Simulation summary

| Formula | Space group | Case | Functional | Remark | Result | observed |
|---|---|---|---|---|---|---|
| monoclinic Pb3ZrTi2O9 | Cm | - | DFT (PBEsol) | - | hole mass (harmonic mean over directions) 0.526 m_e | - |
| rutile TiO2 | P42/mnm | +3% shear strain between [001] and [100] | r2SCAN meta-GGA | - | hole mass (harmonic mean over directions) 2.636 m_e; energy relative to the unstrained cell 3.777 meV/atom; shear stress 3.853 GPa | unstrained TiO2 (anatase, I41/amd): hole mass = 0.8 m_e |
| trigonal Ga3PAs2 | P3m1 | -2% [1-100] uniaxial strain | optB88-vdW | - | hole mass (harmonic mean over directions) 0.144 m_e | - |
| carobbiite (potassium fluoride) | - | uniaxial strain ∥ [001]: +2%, transverse dimensions constant | r2SCAN+D3(BJ)-ATM | doubtful | hole mass (harmonic mean over directions) 2.860 m_e | - |
| monoclinic TiSi3O8 | C2/m | (010) plane strained biaxially by +1.5% | DFT (PBE) | - | hole mass (harmonic mean over directions) 1.653 m_e; energy relative to the unstrained cell 4.614 meV/atom; mean in-plane stress, positive in tension 5.602 GPa | - |
| cadmium(II) telluride | - | pressure: 2 GPa | GLLB-SC | - | hole mass (harmonic mean over directions) 0.205 m_e | CdTe (F-43m) at ambient pressure: hole mass = 0.63 m_e |
| PbZrO3 | Pm-3m | on the lattice of PbTiO3 | DFT (PBE) | - | hole mass (harmonic mean over directions) 0.401 m_e | - |
| rhombohedral Ga4TeSe2S | R3m | (0001) plane strained biaxially by -1.2% | PBE+D3 | - | hole mass (harmonic mean over directions) 0.258 m_e | - |
| monoclinic Li2TaNbO6 | C2 | - | DFT (PBEsol) | doubtful | hole mass (harmonic mean over directions) 1.462 m_e | - |
| rhombohedral Cs2CdSeSO6 | R3m | pressure: 3 GPa | DFT (PBEsol) | doubtful | hole mass (harmonic mean over directions) 2.281 m_e | - |
| monoclinic Ga3AlB2N6 | Cm | - | DFT (PBEsol) | - | hole mass (harmonic mean over directions) 0.665 m_e | - |
| SnSiO4 | P2 | -1.2% biaxial strain in the (100) plane | DFT (PBEsol) | doubtful | hole mass (harmonic mean over directions) 6.099 m_e | - |
| rhombohedral lithium metathioborate | R3m | - | AM05 | - | hole mass (harmonic mean over directions) 0.798 m_e | - |
| monoclinic HfPtS4 | P2/m | - | PBE+D3(BJ) | - | hole mass (harmonic mean over directions) 0.574 m_e | - |
| monoclinic ZnCdSSe | Pm | uniaxial strain ∥ [010]: +2%, transverse dimensions constant | r2SCAN meta-GGA | - | hole mass (harmonic mean over directions) 0.317 m_e; energy relative to the unstrained cell 2.669 meV/atom; uniaxial stress, positive in tension 1.964 GPa | - |
| GaB2N2P | P3m1 | at 8 GPa | GLLB-SC | - | hole mass (harmonic mean over directions) 0.374 m_e | - |
| trigonal Sn4TeS3Se4 | P3m1 | - | DFT (PBEsol) | - | hole mass (harmonic mean over directions) 0.582 m_e | - |
| monoclinic InGa2AlO6 | Cm | (010) plane strained biaxially by -1% | revPBE+D3(BJ) | doubtful | hole mass (harmonic mean over directions) 1.888 m_e | - |
| orthorhombic YSc3InN5 | Cmmm | - | DFT (PBEsol) | doubtful: the gap is so narrow that the bands may be inverted | hole mass (harmonic mean over directions) 0.339 m_e | - |
| orthorhombic YGa2N3 | Immm | - | DFT (PBE) | doubtful | hole mass (harmonic mean over directions) 0.300 m_e | - |
| 8H-zinc(II) sulfide | - | (0001) plane strained biaxially by -1.2% | r2SCAN meta-GGA | - | hole mass (harmonic mean over directions) 0.467 m_e; energy relative to the unstrained cell 2.949 meV/atom; mean in-plane stress, positive in tension -1.910 GPa | unstrained ZnS (phase not stated): hole mass = 0.58 m_e (300 K, zincblende and wurtzite not distinguished) |
| cubic dicopper oxide | Pn-3m | - | r2SCAN+D4 | - | hole mass (harmonic mean over directions) 0.493 m_e | hole mass = 0.58 m_e (cyclotron resonance) |
| CaF2 | Pnma | -3% uniaxial strain along [010] | DFT (PBEsol) | - | hole mass (harmonic mean over directions) 2.147 m_e; energy relative to the unstrained cell 3.883 meV/atom; uniaxial stress, positive in tension -3.059 GPa | - |
| MnSO4 | Cmcm | -0.75% biaxial strain in the (100) plane | DFT-LDA | - | hole mass (harmonic mean over directions) 1.236 m_e; largest spin moment on one atom 4.825 μB | unstrained MnSO4 (orthorhombic, Cmcm): ordered moment = 4.8 μB (for Mn, 4.2 K) |